Simulation summary

At the HSE level, Zr on W's site beside O on Se's site in free-standing monolayer 2H-WSe2 shows a lowest-energy charge state for a mid-gap Fermi level of -1 e, a maximum stable charge state of 0.00 e and a minimum stable defect charge q_min of -2 e.